First-principles data

DFT-PBEsol run on A-type lanthanum oxide, (0001) slab, 6.0 Å slab finished: surface energy = 0.78 J/m2
TPSS run on tetragonal germanium dioxide, (100) slab, 4.4 Å slab (remark: doubtful: it includes the strain energy of another functional's geometry) finished: surface energy = 0.88 J/m2
DFT-PBEsol run on rhombohedral AgLiCl2 [#166], (10-10) slab, 5.4 Å slab finished: surface energy = 0.21 J/m2
DFT (r2SCAN) run on hexagonal ZrRu2 [#194], (10-10) slab, 8.9 Å slab (remark: doubtful: it includes the strain energy of another functional's geometry) finished: surface energy = 2.61 J/m2